DFT results

## PtCu4Ga(10-10) surface (P-3m1), 14.4 Å thick film
PBEsol results
surface formation energy: 1.12 J/m²

## In3Ga2PSb4 (R3m), (11-20) surface, 8.8 Å film
r2SCAN results
surface formation energy: 0.36 J/m²

## Ag6Cu(11-20) surface (R-3), 11.2 Å thick film
HSE12 results
remark: doubtful: it includes the strain energy of another functional's geometry
surface formation energy: 0.97 J/m²

## Ir5Rh4 (I4/mmm), (100) surface, 12.1 Å film
HSE06 results
remark: doubtful: it includes the strain energy of another functional's geometry
surface formation energy: 2.85 J/m²

## Heusler UNi2In(110) surface, 6.8 Å thick film
PET-OMat-S (machine-learned potential) results
surface formation energy: 1.21 J/m²

## Te (Pm-3m), (001) surface, 9.5 Å film
r2SCAN+D3(BJ)+SOC results
remark: doubtful: the cells may differ in a second way, such as a distortion that only some of them made, so their differences needn't come from the stated change
surface formation energy: 0.30 J/m²

## SrIn8(100) surface (I4/mmm), 14.7 Å thick film
PET-OMAD-S (machine-learned potential) results
surface formation energy: 0.44 J/m²

## Mg5Cu(10-10) surface (P-62m), 4.6 Å thick film
PBEsol results
surface formation energy: 0.87 J/m²

## RhPt2Ni2Al5(110) surface (P4/mmm), 6.2 Å thick film
PBEsol results
surface formation energy: 1.62 J/m²

## Sc2SnN(11-20) surface (P63/mmc), 6.5 Å thick film
SevenNet-0 (machine-learned potential) results
surface formation energy: 0.99 J/m²

## Sc2ZrO (P63/mmc), (11-20) surface, 7.9 Å film
HSE06 results
remark: doubtful: it includes the strain energy of another functional's geometry
surface formation energy: 1.41 J/m²

## TiCu2Al (P63/mmc), (10-10) surface, 3.5 Å film
EAM (force field) results
surface formation energy: 1.69 J/m²